Crystal  Space group  Method  Result
SnZnSbP  Cc, #9  PBEsol  Hill-averaged shear modulus G_H 31.40 GPa; modulus of elasticity (Hill average) 79.84 GPa; ω_max(Γ) of the simulation cell 330.7 cm^-1; mixing energy relative to ZnSnP2 and ZnSnSb2 in the I-42d structure 20.41 meV per atom; Hill-averaged Poisson ratio 0.271; v_L (polycrystal) 4.333 km s⁻¹
CaCo2SiGa  I4mm  MACE-MPA-0 (machine-learned potential)  Hill-averaged shear modulus G_H 45.15 GPa; modulus of elasticity (Hill average) 115.1 GPa; C11 147.7 GPa; C12 50.98 GPa; C13 62.59 GPa; C33 118.3 GPa
Au2Ni  I4/mmm, #139  BEEF-vdW  Hill-averaged shear modulus G_H 28.46 GPa; modulus of elasticity (Hill average) 79.53 GPa; C11 150.7 GPa; C12 112.9 GPa; C13 124.2 GPa; C33 136.2 GPa
Zn2BrCl3  Fmm2  rVV10  Hill-averaged shear modulus G_H 9.79 GPa; modulus of elasticity (Hill average) 25.42 GPa; ω_max(Γ) of the simulation cell 290.5 cm^-1; mixing energy relative to ZnCl2 and ZnBr2 in the P42/nmc structure 3.139 meV per atom; Hill-averaged Poisson ratio 0.298
Cd2SnNa2Te4  C2/m, #12  PBEsol  Hill-averaged shear modulus G_H 7.07 GPa; modulus of elasticity (Hill average) 19.07 GPa; Hill-averaged Poisson ratio 0.349; v_L (polycrystal) 2.378 km s⁻¹; isotropic aggregate V_S 1.146 km s⁻¹
Al4Ga2N5As  Cm, #8  PET-OMat-S (machine-learned potential)  Hill-averaged shear modulus G_H 79.28 GPa; modulus of elasticity (Hill average) 201.0 GPa; Hill-averaged Poisson ratio 0.268; Vickers hardness predicted by an empirical model 11.97 GPa; v_L (polycrystal) 7.614 km s⁻¹; isotropic aggregate V_S 4.288 km s⁻¹
Ni5Cr  P-62m, #189  MEAM (force field)  Hill-averaged shear modulus G_H 80.39 GPa; modulus of elasticity (Hill average) 210.8 GPa; C11 311.6 GPa; C12 149.2 GPa; C13 99.78 GPa; C33 350.4 GPa
Zn3Cd2CuO6  R3, #146  PET-OMat-S (machine-learned potential)  Hill-averaged shear modulus G_H 23.63 GPa; modulus of elasticity (Hill average) 65.98 GPa; C11 137.2 GPa; C12 88.93 GPa; C13 83.23 GPa; C33 171.9 GPa
Zn4STe3  C2/m  PET-OMat-S (machine-learned potential)  Hill-averaged shear modulus G_H 21.47 GPa; modulus of elasticity (Hill average) 54.97 GPa; Hill-averaged Poisson ratio 0.280; v_L (polycrystal) 3.371 km s⁻¹; isotropic aggregate V_S 1.862 km s⁻¹; Debye temperature from elastic constants 218.2 K
NbYO4  I4_1/amd, #141  MACE-MPA-0 (machine-learned potential)  Hill-averaged shear modulus G_H 27.54 GPa; modulus of elasticity (Hill average) 76.88 GPa; E − E(I41/a) 81.34 meV per atom; Hill-averaged Poisson ratio 0.396; v_L (polycrystal) 5.981 km s⁻¹; isotropic aggregate V_S 2.483 km s⁻¹
GaInMg5  P4/mmm, #123  PBEsol  Hill-averaged shear modulus G_H 22.81 GPa; modulus of elasticity (Hill average) 57.88 GPa; C11 74.54 GPa; C12 21.17 GPa; C13 29.83 GPa; C33 65.21 GPa
In4GaP2As3  Imm2, #44  PBEsol  Hill-averaged shear modulus G_H 30.77 GPa; modulus of elasticity (Hill average) 79.20 GPa; Hill-averaged Poisson ratio 0.287; Vickers hardness predicted by an empirical model 4.647 GPa; v_L (polycrystal) 4.437 km s⁻¹; isotropic aggregate V_S 2.425 km s⁻¹